Calculated properties

When Sr3PbSn2O9 [P-3m1] (at 16 GPa) is calculated with DFT-r2SCAN, the cell volume per atom is 13 Å^3/atom.
When In2B2Al3As7 [R3m, no. 160] (biaxially strained by -2% in the (0001) plane) is calculated with DFT-r2SCAN, the reflectance at 589 nm is 32.38 %, the optical constant n at 589 nm is 3.595, the extinction coefficient at 589 nm is 0.390, the optical constant n at 193 nm is 1.427 and the extinction coefficient at 193 nm is 2.758.
When HfPd8 [I4/mmm, no. 139] is calculated with PET-OMat-S (machine-learned potential), the formation energy per atom is -0.5 eV per atom.
We ran MS2 on CaZn [Cmcm, no. 63] and found that its near-Fermi-level density of states (DOS, window half-width ≈ 0.2 eV) is 0.756 states/eV per atom.
When Li4Sr4Bi3Sb [I4mm, no. 107] (+1.5% axial strain along [100] at fixed cross-section) is calculated with DFT-PBEsol, the calculated bandgap energy is 0.6 eV.
We ran DFT-PBEsol on ScAl2BP4 [Imm2, no. 44] (same cell size and shape as GaAl2BP4) and found that its near-Fermi-level density of states (DOS, window half-width ≈ 0.2 eV) is 0.343 states/eV per atom.
We ran HSE06+D3(BJ) on Cu2TeBr6 [R-3, no. 148] and found that its calculated minimum direct band gap is 2.594 eV and its reciprocal of the direction-averaged inverse hole effective mass is 1.202 m_e.
When ilmenite-type ZnSiO3 [R-3, no. 148] (uniaxial strain ε = +3.6% along [0001]) is calculated with DFT-PBEsol, the effective mass of electrons is 0.33 m_e.